DFT results

Within rev-vdW-DF2, Sr<sub>2</sub>Ag<sub>2</sub>SeTeF<sub>2</sub> (space group Cm) (remark: doubtful: it includes the strain energy of another functional's geometry) is found to have a ΔE relative to the P4mm configuration of 2.213 meV per atom.